Computed values

## HfVB₂ in P4/mmm, tetragonal
DFT-PBEsol results
(ρλ)_avg over directions: 9.245 10⁻¹⁶ Ω m²
in-plane ρλ product: 9.339 10⁻¹⁶ Ω m²
ρ0 × λ (∥ c): 9.065 10⁻¹⁶ Ω m²
isotropic Poisson ratio (VRH): 0.251
longitudinal sound velocity vl (polycrystalline): 6.311 km s⁻¹
aggregate shear-wave velocity VS: 3.639 km s⁻¹

## Li₃Au in Fm3̄m, cubic, +1.5% axial strain in the [001] direction
DFT (r2SCAN) results
remark: doubtful: the differences between the cells may be largely numerical noise or rounding
(ρλ)_avg over directions: 12.52 10⁻¹⁶ Ω m²
in-plane ρλ product: 12.46 10⁻¹⁶ Ω m²
ρ0 × λ (∥ c): 12.63 10⁻¹⁶ Ω m²

## NbSiC2 in P-4m2
DFT-PBEsol results
(ρλ)_avg over directions: 10.00 10⁻¹⁶ Ω m²
in-plane ρλ product: 8.847 10⁻¹⁶ Ω m²
ρ0 × λ (∥ c): 13.53 10⁻¹⁶ Ω m²
isotropic Poisson ratio (VRH): 0.405
longitudinal sound velocity vl (polycrystalline): 7.131 km s⁻¹
aggregate shear-wave velocity VS: 2.851 km s⁻¹

## NbRuRhGa in P4mm
DFT-PBEsol results
(ρλ)_avg over directions: 10.58 10⁻¹⁶ Ω m²
in-plane ρλ product: 9.911 10⁻¹⁶ Ω m²
ρ0 × λ (∥ c): 12.21 10⁻¹⁶ Ω m²
isotropic Poisson ratio (VRH): 0.349
longitudinal sound velocity vl (polycrystalline): 5.645 km s⁻¹
aggregate shear-wave velocity VS: 2.717 km s⁻¹